Simulation summary

HSE06 (relaxed in HSE06) predicts that Cl interstitial in 4:2:3 (In:Ga:Zn) amorphous In-Ga-Zn oxide (remark: a learned potential made the glass; not checked against measurements; a lower hop is often missed; one hop doesn't show how mobile it is) has a site-to-site σ of the lowest single-hop barrier, Cl moving in charge state -1 of 0.31 eV.